Simulation summary

## MgPb2Se3 (P-3m1), +1.2% biaxial strain in the (0001) plane
B3LYP results
computed E_g^dir: 1.480 eV

## CdMg2S4Zn (R3m)
DFT-LDA results
computed E_g^dir: 1.067 eV